formula  symmetry  method  volume [Å³ per atom]
V2MoPd  P4/nmm  r2SCAN+D3(BJ)  14